Computed values

an O vacancy near the interface of SiO2 on Si3N4 (model 2) (interface 1, depth 0.6 Å into a-SiO2, 2 silicon neighbors) was studied in TASK (remark: one site in one model; the same calculation in HSE06 missed its lab check), where its Et − Ev (+2/0), a-Si3N4 equals 0.41 eV and its Et − Ev (0/-1), a-Si3N4 equals 3.12 eV.